Simulation summary

crystal	symmetry	case	method	theoretical band gap [eV]
CsPbFBr<sub>2</sub>	P4/mmm, No. 123	uniaxial [110] strain of -2.25%, laterally clamped	rev-vdW-DF2	1.85